Simulation summary

Within PET-OMAD-S+D3(BJ) (machine-learned potential), a neutral Sn monovacancy (V_Sn) in SnSSe [C2] (vs. pure elements, 36 atoms/cell) is found to have a formation energy of 2.4 eV.

The (001) surface of SrRh2As2 [P21/c] (8.4 Å film) was studied in DFT (r2SCAN), where its surface energy equals 0.8 J/m2.

Within v2-sregTM, neutral interstitial C (C_i) in LaZrN2 [R-3m] (28-atom supercell) is found to have a density of states within about 0.4 eV of the Fermi level of 0.250 states/eV per atom.

a (100)-oriented Mo2CoB2 surface [Immm] (6.3 Å thin film) was studied in DFT (r2SCAN), where its work function equals 4.5 eV.

Within MACE-MPA-0 (machine-learned potential), Be substituting for Sn (Be_Sn) in A15 niobium-tin [Pm-3n] (substituted fraction x = 1/8) is found to have a substitution energy of 1.1 eV.

Within DFT (r2SCAN), a neutral Ni vacancy (12-fold site) in Ni2CuAl5 [R3m] (32-atom cell) is found to have a mean outward shift of the defect site's first shell of neighbours of -0.027 Å and a largest shift of a host atom of 0.066 Å.

A neutral Au antisite on the Cs site (Au_Cs) in ordered Cs0.5K1.5AuSb [Pm] (vs. pure elements, 32 atoms/cell) was studied in MACE-MPA-0+D3(BJ) (machine-learned potential), where its formation energy equals 1.3 eV.

a (010)-oriented TiCo surface [Pnma] (8.1 Å thin film) was studied in hybrid DFT (HSE06), where its calculated band gap equals 0.0 eV. As measured, bulk TiCo (Pm-3m) has a band gap of 0 eV (a metal, no gap).

a (11-20)-oriented UPt surface [R-3m] (4.3 Å thin film) was studied in hybrid DFT (HSE06), where its calculated band gap equals 0.0 eV. When bulk UPt (phase not stated) is measured, the band gap is 0 eV (a metal, no gap).

IrPt2Al4 [C2/m] was studied in DFT (r2SCAN), where its lattice constant a equals 7.310 Å, its lattice constant b equals 4.225 Å, its lattice constant c equals 7.290 Å, its density equals 10.81 g/cm³, its mean distance to the nearest neighbour equals 2.534 Å and its mean distance from Ir to its 14 nearest neighbours equals 2.774 Å.

S substituting for N (S_N) (site 1 of 5) in Ta5WCN5 [Pm] (substituted fraction x = 1/10) was studied in r2SCAN+SOC (remark: doubtful: it includes the strain energy of another functional's geometry), where its substitution energy equals 3.1 eV.

Within DFT (PBEsol), a neutral Ag vacancy in LaAg3Zn2 [P6/mmm] (36-atom cell) is found to have a density of states within about 0.4 eV of the Fermi level of 0.579 states/eV per atom.

Within DFT (r2SCAN), a (100)-oriented Ag2GaAl6 surface [C2/m] (16.9 Å thin film) is found to have a surface energy of 1.0 J/m2.

Within DFT (PBEsol), a (10-10)-oriented MgY2Rh3 surface [P-3m1] (8.1 Å thin film) is found to have a calculated band gap of 0.0 eV.

Within hybrid DFT (HSE06), a neutral Ga antisite on the Y site (Ga_Y) in YPt6Ga [P4/mmm] (32-atom supercell) is found to have a density of states within about 0.4 eV of the Fermi level of 0.474 states/eV per atom.

Within PET-OMAD-S+D3(BJ) (machine-learned potential), Li4SrAs2 [R-3m] is found to have a bulk modulus of 43 GPa.

Within DFT (PBEsol), Sr2NiMoO6 (strontium nickel molybdate) [Fm-3m] is found to have a Poisson's ratio (Hill average) of 0.291, a longitudinal speed of sound in a polycrystal of 6.648 km/s, a transverse speed of sound in a polycrystal of 3.612 km/s and an elastic Debye temperature of 525.1 K.

A neutral Li vacancy in Li4Ca3Si2N6 [C2/m] (30-atom cell) was studied in DFT (r2SCAN), where its mean outward shift of the defect site's first shell of neighbours equals -0.016 Å and its largest shift of a host atom equals 0.484 Å.

a (11-20)-oriented CoNiCu2 surface [R3m] (3.7 Å thin film) was studied in DFT (LDA) (remark: doubtful: it includes the strain energy of another functional's geometry), where its surface energy equals 3.0 J/m2.

Within r2SCAN+rVV10, La3Rh2AgIn3 [P-62m] is found to have a density of states within about 0.2 eV of the Fermi level of 0.691 states/eV per atom.

The (010) surface of Ag3AuS2 [Ibam] (12.7 Å film) was studied in HSE12+SOC, where its ionization energy equals 5.4 eV.

A neutral Te vacancy (site 3 of 5) in Bi3SbSTe5 [Cm] (30-atom cell, from the pure elements) was studied in MS0 (remark: doubtful: it includes the strain energy of another functional's geometry), where its formation energy equals 1.7 eV.

InGaAl4P6 [P1] was studied in r2SCAN+D3(BJ) (remark: doubtful: it includes the strain energy of another functional's geometry), where its energy of mixing from InAl2P3 and GaAl2P3 in the Cc structure equals 4.552 meV/atom.

Within DFT (r2SCAN), a neutral Au vacancy (8-fold site) in Sc6Au5Ga [C2/m] (36-atom cell) is found to have a density of states within about 0.4 eV of the Fermi level of 0.647 states/eV per atom.